Simulation summary

Compound & Symmetry & Theory & Density of states within about 0.2 eV of the Fermi level [states/eV per atom] \\
\hline
C1 Ge5 Si4 & R3m, rhombohedral & r²SCAN & 0.048 \\